DFT results

HSE06 ΔSCF on r2SCAN+rVV10 geometries predicts that a C atom (bonded to 3 H and C; 0.4 Å above the adsorbate-free surface's top heavy atom) of intact adsorbed SiMe3(NEt2) on dried amorphous SiO2, with strained, exposed Si and 1.4 free OH per nm² (coverage 0.69 per nm²) (remark: its lab check passed, but had no case like this; one small patch, and a learned potential made the glass; the surface is metastable, as it has a lower form) has a C 1s BE (vs. E$_{vac}$ of the adsorbate-free surface, one-point calibration to experiment) of 290.50 eV.